First-principles data

1. GaAl2P3 (P1), Ge substituting for Al (site 2 of 4), 1 in 8: DFT (PBE) lattice constant a 3.907 Å, lattice constant b 6.380 Å, lattice constant c 10.29 Å, mean distance from the doped site to its 4 nearest neighbours 2.440 Å, change in volume per atom 0.592 %
2. Pb2SeTe (R-3m): DFT-LDA lattice constant a 4.388 Å, lattice constant c 21.46 Å, density 8.644 g/cm³, mean distance to the nearest neighbour 3.068 Å, shortest distance between two atoms 3.033 Å